Simulation summary

ordered Ca0.5Sr0.5Sc2O4 (space group P-31m) by DSH => computed electronic band gap 6.15 eV
ZrMo3Se8 (space group R-3m) by HSE06 => computed electronic band gap 0.00 eV
PbZn2S3 (space group P3m1) by HSE06 => computed electronic band gap 1.64 eV
Ru2Co3PtAl2 (space group Pmmm) by HSE06 (remark: doubtful: it relaxed to a cell whose proportions differ from the given one's by over 8%) => computed electronic band gap 0.00 eV
AlSb2Se (space group P-1) by HSE06 => computed electronic band gap 0.00 eV
corundum-type Mg4Ta2O9 (space group P-3c1), biaxial ε_∥ = +2%, (11-20) plane by r²SCAN => computed electronic band gap 4.81 eV
carbon dioxide (space group Pbcn), under an applied pressure of 2 GPa by HSE06+D3 => computed electronic band gap 8.48 eV
chalcopyrite cadmium germanium diphosphide, biaxial ε_∥ = +2.4%, (110) plane by HLE17 => computed electronic band gap 0.92 eV; vs experiment: unstrained CdGeP2 (chalcopyrite, I-42d): band gap = 1.8 eV (298 K)
ordered Cd0.75Mg0.25S0.5Te0.5 (space group Pmm2), biaxial ε_∥ = +1.6%, (100) plane by MS2 => computed electronic band gap 1.10 eV
Zr3MoC4 (space group I4/mmm) by r²SCAN => computed electronic band gap 0.00 eV
Mg3Zn3S2Se4 (space group Cm) by HSEsol => computed electronic band gap 2.90 eV
Sn3SeS3Te2 (space group P3m1) by vdW-DF3-opt2 => computed electronic band gap 0.00 eV